| formula | symmetry | case | functional | remark | result |
|---|---|---|---|---|---|
| α-NbO2 | - | Ag_i defect, with the pure elements as reservoirs | rev-vdW-DF2 with HSE06 band edges | a lower state may be missing; not checked against measurements | energy of defect formation with the Fermi level at the gap centre 4.39 eV; most stable charge state with the Fermi level at midgap 1 e |
| β-Si3N4(0001) with 6.0 × 10¹⁴ F/cm² and 6.0 × 10¹⁴ NH/cm² | - | etch step H(g) → H (on the site's own Si), with the surface's N-Si parted (the first reaction of H• near the Si-N back bond (to *NH) of (*N)2(*NH)SiF), 1.50 nm² cell | transition-state theory on rev-vdW-DF2//r2SCAN+rVV10 | r2SCAN+rVV10 missed its lab check on barriers; a lower path may exist; another bond may react more easily; semilocal DFT tends to lower or remove radicals' barriers; the saddle may be that of another motion | log10(r/s⁻¹) for barrier crossing per vacant site from the gas at 1 Torr and 25 °C -12.9; log10(r/s⁻¹) for barrier crossing per vacant site from the gas at 1 Torr and 250 °C -5.5; log10(r/s⁻¹) for barrier crossing per vacant site from the gas at 1 Torr and 600 °C -1.6 |
| reactant complex of the gas-phase ligand exchange Ir(acac)3 + AlH3 → IrH(acac)2 + AlH2(acac) | - | singlet; acac: acetylacetonate | ωB97M-V//ωB97X-D3(BJ) | not checked against measurements | enthalpy relative to the separated reactants at 298 K -90.8 kJ mol⁻¹ |
| DMAS on bare InAs(110) | - | coverage 0.64 per nm², intact | rev-vdW-DF2//r2SCAN+rVV10 | the same calculation in r2SCAN+rVV10 missed its lab check | adsorption energy E_ads (negative = exothermic) -0.78 eV |
| amorphous Ga-Zn-O with Ga:Zn = 2:1 | - | O atom (bonded to 2 Ga and 1 Zn; 2.64 Å from the defect) at interstitial H (charge +1; as a hydroxyl; nearest metals Ga at 2.4 Å, Zn at 2.5 Å, Zn at 2.6 Å, Ga at 2.7 Å and Ga at 3.0 Å) | LAK on r2SCAN geometries | such values missed their lab check; a learned potential made the glass; includes a lasting rearrangement of the glass | NQCC C_Q for ¹⁷O 5.31 MHz |
| anatase TiO2 | I41/amd, #141 | N_O defect, net spin 2 μB at charge +3 and 1 μB at charge +2, in a metastable form at charge +2 | DD-r2SCAN | one charge is never the lowest (negative U); the host also self-traps holes; such values missed their lab check | classical (Franck-Condon) emission energy for radiative hole capture at charge +2 0.88 eV; vertical optical transition energy for hole ionization at q = +3 3.75 eV |
| wurtzite ZnO | P63mc, #186 | Cr_Zn defect, charge +2, 2 unpaired electrons, no free-carrier scattering, 1e20 defects/cm³ | PBEsol (partly with r2SCAN force constants) + T-matrix and Boltzmann transport | the same calculation in r2SCAN missed its lab check on dopants that give free carriers; the defect's scattering is probably a little low; leaves out scattering by the defect's spin or reorientation; the longest shear waves are probably too slow | average phonon-defect scattering rate at 0.5 THz 0.019 ns⁻¹; average phonon-defect scattering rate at 1 THz 0.26 ns⁻¹ |
| reaction TiCpCl3* + SiH3* → TiCpCl2* + SiH3Cl* on Si/Ti-terminated Ti5Si3(0001) | - | - | harmonic transition-state theory on optB88-vdW//rev-vdW-DF2 | the same calculation in rev-vdW-DF2 missed its lab check on barriers; the program warned about an electronic state | log10 k_fwd (s⁻¹ per site, unit coverages) at 200 °C -10.0; log10 k_fwd (s⁻¹ per site, unit coverages) at 300 °C -6.0; log10 k_fwd (s⁻¹ per site, unit coverages) at 400 °C -3.2 |
| aqueous oxidation of the Si-B bond of SiH2(OH)-BH3⁻ (a cluster model of boron-doped silicon) by H2O2 with F⁻ | - | 3 further explicit waters, etchant at 1 mol/L, its parts already together, one-step oxidation | PBE0-D3(BJ)/SMD//B3LYP-D4 | this method missed its lab check; continuum solvation is poor at so high a charge | overall free-energy barrier ΔG‡ (25 °C, largest climb from the reactants or any earlier minimum) 125.6 kJ mol⁻¹; base-10 logarithm of the per-bond Eyring rate in s⁻¹ at 25 °C and a pre-associated etchant concentration of 1 mol L⁻¹ -9.2 |
| P on C's site near the interface of SiO2 on the polar faces of 4H-SiC | - | 3.8 Å into the 4H-SiC from interface 1, the Si face, (0001), of 4H-SiC against SiO2 | TASK | one site in one model; shallow levels aren't counted | stable charge state at the VBM of 4H-SiC 1 e; q at EF = E_CBM (4H-SiC) 0.00 e |
| amorphous Ga-Zn oxide (Ga:Zn = 1:1) | - | O atom (bonded to 2 Ga and 1 Zn; 3.16 Å from the defect) at interstitial H (charge -1; as a hydroxyl; nearest metals Zn at 2.5 Å, Zn at 2.6 Å, Zn at 3.0 Å, Ga at 3.0 Å and Zn at 3.2 Å) | LAK on r2SCAN geometries | such values missed their lab check; a learned potential made the glass; metals trap two of the electrons | NQCC C_Q for ¹⁷O 5.60 MHz |
| GaInZnO4 | R3m, #160 | vanadium at the In position, ordered model, charge +1, 1 unpaired electron, no free-carrier scattering, 1e20 defects/cm³, averaged over directions | r2SCAN + T-matrix and Boltzmann transport | this method missed its lab check on dopants that give free carriers; leaves out scattering by the defect's spin or reorientation; the change in the bonds probably reaches beyond the atoms calculated; the real, disordered material conducts heat much less well | lattice thermal conductivity at room temperature with defect scattering from the mass difference only 22.9 W/(m·K) |